Compound  Space group  Method  Resistivity ρ at 300 K [μΩ-cm]
AuMgSr₂  R3m  r²SCAN  22.3
SnScY  P4/nmm  r²SCAN  57.7
MoVAs₂  P3̄m1  GGA-PBEsol  29.1
SnCu₂La₂  Immm  r²SCAN  62.2